Al(acac)Cl2 adsorbed on Al/Cu-terminated θ-CuAl2(101), acac: acetylacetonate | rev-vdW-DF2 (remark: some starts fell apart, so it may be short-lived) | shortest bond from adsorbate C to surface Cu 2.07 Å | shortest bond from adsorbate O to surface Al 1.86 Å | longest C-C bond length within the adsorbate 1.52 Å | longest Al-O bond length within the adsorbate 1.85 Å | longest C-O bond length within the adsorbate 1.51 Å | longest Al-Cl bond length within the adsorbate 2.13 Å
reaction Ni(Me-amd)2* → Ni(Me-amd)* + Me-amd* on Al/Ni-terminated NiAl(110) precovered with 11.0 H per nm², 1.64 nm² cell, Me-amd: N,N'-dimethylacetamidinate | optB88-vdW//rev-vdW-DF2 (remark: the same calculation in rev-vdW-DF2 missed its lab check on clean surfaces' barriers; the barrier may be far too high, as the path may not begin at the reactant's lowest pose; it binds differently on the clean surface) | energy of the transition state less that on the clean surface, both relative to the gas 0.86 eV
amorphous indium gallium oxide with an atomic In:Ga ratio of 3:1, O atom (bonded to 4 In at 2.13 to 2.24 Å), defect-free, melt-quenched sample 7 | r2SCAN (remark: such values missed their lab check; a learned potential made the glass) | quadrupole coupling C_Q of ¹⁷O 2.75 MHz | field-gradient asymmetry η 0.89
gaseous InF(OH), name: fluoro(hydroxo)indium | binary-encounter-Bethe (BEB) theory on G0W0 levels//ωB97X-D3(BJ) (remark: not checked against measurements) | total electron-impact ionization cross section at 70 eV 7.36 Å² | total electron-impact ionization cross section at 100 eV 7.61 Å² | total electron-impact ionization cross section at 200 eV 6.73 Å² | total electron-impact ionization cross section at 500 eV 4.37 Å² | total electron-impact ionization cross section at 1000 eV 2.77 Å²
amorphous SiO2 on amorphous InGaZnO4 (model 2), Ga atom (bonded to 3 O at 1.82 to 1.89 Å and 1 N at 1.91 Å; bonded to the added N; 4.1 Å into the amorphous InGaZnO4 from the interface) at an O vacancy with added N (charge -1; 2.2 Å into the amorphous InGaZnO4 from the interface) in a stack | HSE06 (remark: one small model of the interface; includes a wider rearrangement of the stack) | intrinsic-atomic-orbital (IAO) charge of Ga (ground state) 1.00 e
amorphous indium zinc oxide with an atomic In:Zn ratio of 1:5, O atom (neighbours Zn at 1.93 Å (which has 4 O), Zn at 1.97 Å (4 O), Zn at 1.98 Å (4 O), Zn at 2.04 Å (4 O)), defect-free, melt-quenched sample 3 | HSE06 ΔSCF on r2SCAN geometries (remark: not checked against measurements; a learned potential made the glass) | core-level O 1s binding-energy shift (relative to its element's mean in the defect-free film) 0.15 eV
P substituting for Si at the coincidence interface of Si-terminated NiSi2(111) with O-terminated α-quartz SiO2(0001), substituting for Si 0.7 Å from the interface plane, one solute atom per 0.88 nm², matched at 7:4 surface cells, rotated by 19.1°, SiO2 strained by 2.4% and 2.4% | r2SCAN (remark: not checked against measurements; an idealized interface, with no sites tried inside the SiO2; the partner has distorted) | segregation energy from a substitutional site in bulk NiSi2 (negative if bound) -1.07 eV
interstitial C near the interface of amorphous HfO2 on amorphous InGaZn4O7, 1.1 Å into the amorphous InGaZn4O7 from interface 2, bonded to 3 O at charge +4, bonded to 1 In + 2 O at charge 0 | HSE06 (remark: one site in one model; includes a wider rearrangement of the stack; the defect moves or rebonds away from this site; not converged with the cell's size; its depth differs with its charge; this method missed its lab check) | effective correlation energy U (charge +2) 2.24 eV | effective correlation energy U (charge +1) -2.30 eV
polar orthorhombic (Pca21) HfO2 with Sr on 6.25% of the cation sites and W on 6.25% of the cation sites, stress-free, one quasi-random Hf28Sr2W2O64 cell, uniform polarization reversal with the polar and spacer layers swapping roles | r2SCAN+rVV10 (remark: not checked against measurements) | energy of the reversed state relative to the start, with the dopants left in place -6.9 meV per formula unit | spontaneous polarization (half the charge switched along c) 52.8 μC/cm²
the aqueous cleavage of the Nb-O bond of NbO(OH)2-ONbO(OH)2 (a cluster model of Nb2O5) by F⁻, 3 further explicit waters, etchant at 1 mol/L, a path on which the metal first binds the new group | r2SCAN-D4/SMD//B3LYP-D4 (remark: this method missed its lab check; includes the metal's uptake of water; the metal may hold too few waters; forms with a further bridge, which can be much lower, were left out) | Gibbs energy of the reactant complex relative to the separated reactants (25 °C) -29.4 kJ/mol | Gibbs energy of the first transition state relative to the separated reactants (Nb-F forms, 25 °C) -22.1 kJ/mol | Gibbs energy of the intermediate relative to the separated reactants (with the bond whole and a new group other than water on the metal, 25 °C) -64.3 kJ/mol | Gibbs energy of the product complex relative to the separated reactants (25 °C) -32.0 kJ/mol
Cl_O defect in a-In-Ga-Zn-O with a cation ratio of In:Ga:Zn = 1:3:6, site-averaged | HSE06 (relaxed in HSE06) + transition-state theory with r2SCAN prefactors (remark: a learned potential made the glass; not checked against measurements; a lower hop is often missed; one hop doesn't show how mobile it is) | log10 of the lowest-barrier hop's rate per second (charge +1, Cl moves to another place, at 100 °C) -3.4 | log10 of the lowest-barrier hop's rate per second (charge +1, Cl moves to another place, at 250 °C) 1.4 | log10 of the lowest-barrier hop's rate per second (charge +1, Cl moves to another place, at 400 °C) 4.0
GaN in P63mc, germanium on the gallium site at the undissociated basal-plane screw dislocation, Burgers vector 1/3⟨11-20⟩, line along ⟨11-20⟩, core structure: shuffle set, in the middle of a six-membered ring, one defect per 12.7 Å of line | r2SCAN (remark: not checked against measurements) | transition level above the bulk valence band (+1/-1, at the core) 2.08 eV
amorphous In-Zn oxide (In:Zn = 1:1), O atom (neighbours Zn at 1.93 Å (which has 4 O), Zn at 1.95 Å (4 O), Zn at 2.17 Å (4 O), In at 2.20 Å (5 O); 2.61 Å from the defect) at an O vacancy (charge +2; the missing O was bonded to 1 In and 3 Zn; nearest metals In at 1.9 Å, Zn at 2.2 Å, Zn at 2.6 Å, Zn at 3.0 Å and Zn at 3.3 Å) | r2SCAN (remark: not checked against measurements; a learned potential made the glass; includes a lasting rearrangement of the glass; without the cell's charged background, about 0.2 eV higher per unit of positive charge; with the core hole its sign may differ) | initial-state O 1s binding-energy shift (relative to its element's mean in the defect-free film) 0.17 eV | initial-state O 1s binding-energy shift (relative to the same atom without the defect) 0.67 eV
alpha-quartz GeO2 in P3121, Sn(Ge), atoms exchanged with reservoirs of the pure elements | HSE06 (remark: not checked against measurements) | formation energy with Fermi level at valence band top (charge +2) 0.44 eV
reaction [Ru(C2O4)2(H2O)2]⁻(aq) ⇌ [Ru(C2O4)2(OH)(H2O)]²⁻(aq) + H⁺(aq), ligand, in any protonation state: oxalate | r2SCAN-D4/SMD//B3LYP-D4 with no outer waters and a literature proton hydration energy (remark: the same calculation in ωB97M-V/SMD missed its lab check; the method's mean absolute error on like measurements is 4.0 log units) | pKa at 25 °C 4.0
gaseous Ti(OMe)3(OSiMe3), name: trimethoxo(trimethylsiloxo)titanium | G0W0@ωB97X-D3(BJ)//ωB97X-D3(BJ) (remark: not checked against measurements) | binding energy of occupied level 7 (counted from the highest, with levels of like energy grouped) 12.8 eV | binding energy of occupied level 8 (counted from the highest, with levels of like energy grouped) 13.4 eV | binding energy of occupied level 9 (counted from the highest, with levels of like energy grouped) 13.7 eV | binding energy of occupied level 10 (counted from the highest, with levels of like energy grouped) 14.2 eV | binding energy of occupied level 11 (counted from the highest, with levels of like energy grouped) 15.1 eV | binding energy of occupied level 12 (counted from the highest, with levels of like energy grouped) 15.4 eV
AlN in P63mc, ordered substitutional alloy with O occupying 1/8 of the N sites, wurtzite, charge-neutral Al8N7O supercell, space group P1, uniaxial tension along [0001], other stresses relaxed | r2SCAN (remark: the cell distorts with no load, and only one orientation of that was followed; a metastable form, as the cell has a lower one with no load) | true tensile stress (at 1% tensile strain) 3.41 GPa | true tensile stress (at 2.5% tensile strain) 8.60 GPa | true tensile stress (at 5% tensile strain) 17.1 GPa | true tensile stress (at 7.5% tensile strain) 25.0 GPa | true tensile stress (at 10% tensile strain) 31.4 GPa | true tensile stress (at 12.5% tensile strain) 35.9 GPa
NiSi in Pnma, defect complex of As_Si with off-centre C_Ni, isostructural with MnP, 96 sites per supercell, pair at 4.22 Å with a nominal site separation of 3.48 Å, coordination shells sharing no host atoms, 4 silicon and 1 nickel atoms around the carbon | r2SCAN | shortest C-Si distance 1.89 Å | displacement of C off the lattice site 0.92 Å
β-Si3N4(0001) with 6.0 NH2/nm² and 6.0 NH/nm², band of the N-H stretch of weakly hydrogen-bonded NH bonded to two Si (3 modes per cell) at the reacting site before the step N-H* + HfI4 → N-HfI3* + HI, slab model with a cell area of 1.5 nm² | rev-vdW-DF2 (remark: not checked against measurements) | infrared intensity (per cell, field normal to the surface) 38 km/mol
H-containing N_Si complex near the SiO2/Si(001) interface (model no. 2), distance from interface 1 into the Si: 8.3 Å | HISS (remark: one site in one model; the passivant doesn't stay bonded at the defect; not checked against measurements) | passivation reaction energy (negative if exothermic) exchanging atoms with H2 molecules (Fermi level at mid-gap of Si) -0.76 eV
fluorinated monoclinic ZrO2(-111), with 18.0 F per nm², recoil ejection of F from the surface, kick along the outward normal to the F atom, which has 1 F-Zr bond to the surface and is outermost, 1.33 nm² cell at 0 K, one trajectory after a recoil of 7.175 eV | r2SCAN molecular dynamics | gain in potential energy (at 6.56 fs) 1.56 eV | gain in potential energy (at 14.32 fs) 3.34 eV | gain in potential energy (at 22.14 fs) 4.41 eV | gain in potential energy (at 33.57 fs) 5.32 eV | gain in potential energy (at 47.31 fs) 5.72 eV | gain in potential energy (at 62.81 fs) 5.94 eV
Rh(cyclo[C(CH2)CHCHCHCH])/Rh(211) with a preadsorbed O coverage of 5.6 atoms nm⁻², periodic surface cell of 1.07 square nanometres | rev-vdW-DF2 (remark: this method missed its lab check on clean surfaces; the search may have missed a lower arrangement of the layer) | formation energy (against Rh(s), CH4(g) and H2(g)) 5.06 eV
O vacancy close to the SiO2/Si0.25Ge0.75(001) interface, with unstrained Si0.25Ge0.75, 2-coordinated site (all Si) in amorphous SiO2, 1.5 Å away from interface 1 | HISS (remark: one site in one model; one charge is only metastable; not converged with the cell's size; the same calculation in HSE06 missed its lab check) | transition level above valence band of Si0.25Ge0.75 (+2/+1) -0.41 eV | transition level above valence band of Si0.25Ge0.75 (+2/0) -1.11 eV
amorphous Al2O3/amorphous InGa3Zn2O8 heterostructure, O atom (bonded to 2 Al at 1.70 to 1.81 Å with an angle of 156°; 4.7 Å from the defect's centre; 3.7 Å into the amorphous Al2O3 from the other interface) at an O vacancy (charge 0; 5.2 Å into the amorphous Al2O3 from the interface) in a stack | HSE06 (remark: one small model of the interface) | intrinsic-atomic-orbital (IAO) charge of O (ground state) -0.94 e
a-InGaZnO4 (low density, 5.53 g/cc), O atom (neighbours Zn at 1.98 Å (which has 5 O), Zn at 1.99 Å (4 O), Zn at 2.04 Å (4 O), In at 2.05 Å (5 O)), quenched structure 8, no defects, broadening of 1 eV, energy axis shifted so the ZnO peak matches experiment | LAK with a full core hole on r2SCAN geometries (remark: not checked against measurements; a learned potential made the glass) | peak cross-section of the O K-edge absorption (1st of 4 peaks) 0.89 Mb | peak cross-section of the O K-edge absorption (2nd of 4 peaks) 0.87 Mb | peak cross-section of the O K-edge absorption (3rd of 4 peaks) 1.00 Mb | peak cross-section of the O K-edge absorption (4th of 4 peaks) 0.35 Mb
CaF2 in Fm-3m, Pb on Ca's site, with the pure elements as reservoirs | HSE06 (remark: not checked against measurements) | formation energy with Fermi level in mid gap 5.46 eV | most stable charge with Fermi level in mid gap 0.00 e | formation energy with Fermi level at valence band top (charge +2) 0.11 eV | formation energy with Fermi level at valence band top (charge 0) 5.46 eV | formation energy with Fermi level at valence band top (charge -2) 22.36 eV | formation energy with Fermi level at valence band top (charge -3) 31.12 eV
a single S adatom on Ni(100) | r2SCAN+rVV10 (remark: this method missed its lab check on barriers) | hopping diffusion barrier in the easiest direction 1.101 eV
amorphous In-Ga oxide (In:Ga = 1:2), O atom (bonded to 1 In and 3 Ga; 3.07 Å from the defect) at an O vacancy (charge 0; the missing O was bonded to 3 Ga; nearest metals Ga at 1.5 Å, Ga at 1.5 Å, Ga at 2.4 Å, Ga at 3.0 Å and Ga at 3.0 Å) | r2SCAN (remark: such values missed their lab check; a learned potential made the glass) | quadrupole coupling C_Q of ¹⁷O 3.09 MHz | field-gradient asymmetry η 0.50
Ru2Al3 in I4/mmm, vacancy-mediated Ti diffusion, substituting for Al, as a complex with a vacant Al site | RPBE on r2SCAN geometries (remark: not checked against measurements; a lower, disordered structure isn't counted) | solute-vacancy binding energy (positive if they attract) -0.01 eV
fluorinated monoclinic HfO2(-111), with 18.3 F per nm², ligand transfer F* + AlCl2(CH3) → Cl* + AlFCl(CH3), which hands Cl to a top Hf atom (originally bonded to 5 F and 3 O), 1.31 nm² cell | r2SCAN+rVV10 (remark: this method missed its lab check on barriers; a higher saddle may lie on the way; a lower path may exist; a more strongly bound state lies off this path; other bonds change too; the barrier may be largely the molecule's release from another site; the starting site has a lower form; the surface is metastable, as it has a lower form) | overall barrier (largest rise from any state to a later one, desorption included) 1.91 eV
c-BN, Si(i), optimal growth conditions for doping, Si at 0 eV on a chemical-potential scale where the pure element is 0 | r2SCAN with HSE06 band edges (remark: a lower state may be missing; the guest may have taken a host atom's site; an unsure finite-size correction; not checked against measurements) | formation energy with Fermi level at valence band top (charge +4) 4.28 eV
bare bixbyite Sc2O3(111) surface, reaction Sc(CH3COO)2* + CH3COOH(g) → Sc(CH3COO)3* + H* (on O) at a top Sc atom (originally bonded to 5 O), in-plane supercell area: 1.67 nm2 | RPBE//r2SCAN+rVV10 (remark: not checked against measurements; a state may be metastable) | reaction energy of the ligand's uptake -0.47 eV